{"compound": "manganese iron germanide Mn2FeGe", "space_group": "#123", "method": "MACE-MPA-0 (machine-learned potential)", "heat of formation [eV per atom]": -0.09}
{"compound": "S2Se2SnV", "space_group": "#6", "system": "ε_biax = +4.5% in the (100) plane", "method": "LDA", "total magnetic moment per atom [μB/atom]": 0.07}
{"compound": "Pt3Al", "space_group": "Cmmm", "method": "PBEsol", "mass per unit volume [g/cm³]": 17.28, "nearest-neighbor distance averaged over all atoms [Å]": 2.720, "length of lattice vector a [Å]": 5.449, "cell parameter along the b axis [Å]": 7.375, "cell parameter along the c axis [Å]": 2.928, "mean bond length between the Pt site and its 12 nearest neighbours [Å]": 2.755, "experimental value": "Pt3Al (phase not stated): density = 17.453 g/cm³ (X-ray)"}
{"compound": "LiTaS3", "space_group": "Pnma", "system": "+3% biaxial strain in the (010) plane, other dimensions held", "method": "OFR2", "calculated band gap [eV]": 1.05}
{"compound": "GeHg2P4Pb", "space_group": "#82", "method": "PBEsol", "cell volume per atom [A^3/atom]": 24.4}
{"compound": "Pt4Cu3Al intermetallic", "space_group": "#139", "method": "OFR2", "cell volume per atom [A^3/atom]": 13.5}
{"compound": "C4H8N10S8", "space_group": "#2", "method": "vdW-DF3-opt2", "calculated direct band gap [eV]": 1.127}
{"compound": "niobium vanadium phosphide NbV2P", "space_group": "#63", "system": "ε_biax = -2% in the (001) plane", "method": "r2SCAN", "mean density of states in a window of roughly ±0.2 eV centred on EF [states/eV per atom]": 0.515, "avg. in-plane stress (+ = tension) [GPa]": -8.325}
{"compound": "strontium platinum oxide SrPtO3", "space_group": "#194", "method": "WC", "average electron effective mass [mₑ]": 0.86}
{"compound": "Pt3S3Se5Ta", "space_group": "#156", "method": "LDA", "mean density of states in a window of roughly ±0.4 eV centred on EF [states/eV per atom]": 0.341}
{"compound": "BaISe", "space_group": "#71", "method": "PET-MAD-S 1.6 (machine-learned potential)", "cell volume per atom [A^3/atom]": 41.6}
{"compound": "Ru2RhNi2Ga5 intermetallic", "space_group": "#166", "system": "under uniaxial strain of +0.5% in the [0001] direction", "method": "LDA", "cell volume per atom [A^3/atom]": 12.6}
{"compound": "ordered Ga0.875Al0.125Se0.625S0.375", "space_group": "#156", "method": "HSE06+D3", "length of lattice vector a [Å]": 3.692, "cell parameter along the c axis [Å]": 32.50, "mass per unit volume [g/cm³]": 4.355, "nearest-neighbor distance averaged over all atoms [Å]": 2.408, "d_min(S–first shell) [Å]": 2.359, "longest S bond length in the first coordination shell [Å]": 2.365}
{"compound": "calcium cobalt germanide CaCo2Ge2", "space_group": "#139", "method": "MS0", "remark": "doubtful: it includes the strain energy of another functional's geometry", "heat of formation [eV per atom]": -0.48}
{"compound": "Ce2Co2TiGeH2", "space_group": "P4mm", "method": "SevenNet-l3i5 (machine-learned potential)", "lowest zone-center optical phonon frequency (negative if imaginary) [1/cm]": 64.21}
{"compound": "Sr4AuCu3", "space_group": "Pmm2", "system": "on the lattice of Ca4AuCu3", "method": "LDA", "mean density of states in a window of roughly ±0.2 eV centred on EF [states/eV per atom]": 0.543}
{"compound": "Ti2Ni4ZnAl intermetallic", "space_group": "#164", "system": "under uniaxial strain of -1.2% in the [1-100] direction", "method": "BEEF-vdW", "calculated band gap [eV]": 0.00}
{"compound": "Ca2MnO6Sb", "space_group": "#12", "system": "+2.4% shear, axes [001] and [010]", "method": "PBEsol", "remark": "not the ground state", "total magnetic moment per atom [μB/atom]": 0.40}
{"compound": "Cs2H2Te", "space_group": "#15", "method": "r2SCAN", "cell volume per atom [A^3/atom]": 35.7}
{"compound": "Dy2CuGa", "space_group": "P4/mmm", "method": "SevenNet-l3i5 (machine-learned potential)", "remark": "not the ground state", "lowest zone-center optical phonon frequency (negative if imaginary) [1/cm]": 54.73}
{"compound": "AsSb3Se3", "space_group": "#166", "method": "HSE06+D3(BJ)", "calculated band gap [eV]": 0.00}
{"compound": "zinc zirconium oxide Zn2Zr3O8", "space_group": "#12", "method": "SevenNet-l3i5 (machine-learned potential)", "lowest zone-center optical phonon frequency (negative if imaginary) [1/cm]": 65.12}
{"compound": "As3Ga2In4N3", "space_group": "#156", "system": "ε_biax = +0.75% in the (0001) plane", "method": "r2SCAN", "length of lattice vector a [Å]": 3.822, "cell parameter along the c axis [Å]": 19.08, "mass per unit volume [g/cm³]": 5.954, "nearest-neighbor distance averaged over all atoms [Å]": 2.266, "d_min(As–first shell) [Å]": 2.384, "longest As bond length in the first coordination shell [Å]": 2.669}
{"compound": "CdCs2Se3SnTe", "space_group": "#36", "method": "HSE06", "calculated band gap [eV]": 2.56}
{"compound": "sodium calcium iridium hydride NaCaIrH6", "space_group": "#129", "system": "ε_biax = -0.8% in the (001) plane", "method": "MS-B86bl", "cell volume per atom [A^3/atom]": 10.9}
{"compound": "ScTiHf2Pd12 intermetallic", "space_group": "#139", "system": "under uniaxial strain of -1% in the [100] direction", "method": "r2SCAN", "cell parameter along the c axis [Å]": 15.89, "mass per unit volume [g/cm³]": 11.62, "nearest-neighbor distance averaged over all atoms [Å]": 2.758, "d_min(Hf–first shell) [Å]": 2.771, "longest Hf bond length in the first coordination shell [Å]": 2.817, "average strain perpendicular to the loading direction [%]": 0.286}
{"compound": "Ti3Mo5", "space_group": "Im-3m", "system": "on the lattice of V3Mo5", "method": "HSE06", "calculated band gap [eV]": 0.00}
{"compound": "Mg2CdHgTe4", "space_group": "I-4", "system": "+3% biaxial strain in the (001) plane, other dimensions held", "method": "r2SCAN", "calculated direct band gap [eV]": 1.331}
{"compound": "calcium tantalum oxide CaTa7O9", "space_group": "#123", "method": "PBEsol", "lowest zone-center optical phonon frequency (negative if imaginary) [1/cm]": -124.3}
{"compound": "calcium nickel nitride Ca2NiN2", "space_group": "#139", "system": "+1.2% shear, axes [001] and [110]", "method": "r2SCAN", "calculated band gap [eV]": 0.90}
{"compound": "CaZrN2", "space_group": "R-3m", "method": "HSE06", "cell volume per atom [A^3/atom]": 13.2}
{"compound": "americium(III) oxybromide", "system": "2D form", "method": "rev-vdW-DF2+U+SOC", "highest spin moment of any atom [μB]": 5.765, "largest orbital moment magnitude on any atom [μB]": 1.724}